Simulation summary

With r²SCAN, we obtain for Ba$_{2}$Mg$_{3}$Zn (space group R$\bar{3}$m) a distance between nearest magnesium atoms of 3.21 Å, a first-neighbor distance r(Mg–Zn) of 3.25 Å and a first-neighbor distance r(Ba–Zn) of 3.76 Å.

Calculations on LaYRhPd (space group F$\bar{4}$3m) with r²SCAN yield a first-neighbor distance r(La–Pd) of 3.07 Å, a first-neighbor distance r(La–Rh) of 3.07 Å and a first-neighbor distance r(Y–Rh) of 3.07 Å.

Calculations on LiEu2Ge3 (space group Pnnm) with r²SCAN yield a distance between nearest germanium atoms of 2.45 Å, a first-neighbor distance r(Li–Ge) of 2.71 Å and a first-neighbor distance r(Eu–Ge) of 3.00 Å.

With r²SCAN, we obtain for BiScSbO$_{6}$ (space group P$\bar{3}$1c) a first-neighbor distance r(Sb–O) of 1.99 Å, a first-neighbor distance r(Sc–O) of 2.10 Å and a first-neighbor distance r(Bi–O) of 2.28 Å.